First-principles data

Crystal  Symmetry  Theory  Enthalpy of formation [eV/atom]
hexagonal intermetallic La₁₀Ga₃Bi₃  P-62m  DFT-r2SCAN  -0.72
tetragonal intermetallic CrMn₄Co₃  P4/mmm  DFT-r2SCAN  -0.13
ScRuGe  Pnma  DFT-r2SCAN  -0.77
tetragonal intermetallic Ni₂PtAu  P4/nmm  DFT-r2SCAN  -0.01
rhombohedral intermetallic Ba₂Au₁₅Sn₂  R-3m  DFT-r2SCAN  -0.31
hexagonal Zr₄GeN₂S  P-6m2  DFT-r2SCAN  -1.54
triclinic C₁₇H₁₆F₂O₂  P-1  r2SCAN+rVV10  -0.28
hexagonal Tl₅Pu₃O₁₂ (thallium plutonium oxide)  P-62m  DFT-r2SCAN  -1.92
AgPtO3  R-3  DFT-r2SCAN  -0.40
monoclinic Na₂CuFeF₇ (sodium copper iron fluoride)  Cc  r2SCAN+U  -2.58
triclinic PbIn₂UBr₈ (lead indium uranium bromide)  P-1  r2SCAN+U  -1.18
tetragonal intermetallic FePd₅Ag₂  I4/mmm  DFT-r2SCAN  -0.11